Calculated properties

1. cubic CsPbBr3 in Pm-3m, +1% uniaxial strain along [110], other dimensions held: DFT-PBEsol (remark: doubtful: the result may have an error that comes from the set-up or the analysis) electron effective mass 0.21 m_e
2. CrAs2 in #58, ↑↑↓↓ spin order: TM density of states within about 0.4 eV of the Fermi level 0.369 states/eV per atom, largest spin moment on one atom 1.885 μB, energy relative to the parallel start 33.60 meV per Cr atom
3. Cu2CdPbTe4 in #121: PET-OMat-S (machine-learned potential) shear modulus (Hill average) 13.38 GPa, Young's modulus (Hill average) 36.26 GPa, elastic constant C11 52.94 GPa, elastic constant C12 35.21 GPa, elastic constant C13 36.49 GPa, elastic constant C33 52.70 GPa
4. InS in P63/mmc, at 8 GPa: rev-vdW-DF2 hole mass (harmonic mean over directions) 0.383 m_e
5. PbSe in #221, at p = 4 GPa: DFT-HSE06 mean Fermi velocity 6.260 10⁵ m/s
6. Fe7Pd in #139: DFT-PBEsol volume 11.7 Å³/atom
7. PdCu5P in #123: DFT-PBEsol density of states within about 0.2 eV of the Fermi level 0.428 states/eV per atom
8. Zr4ZnCdS in #2: DFT-PBEsol formation energy -0.60 eV/atom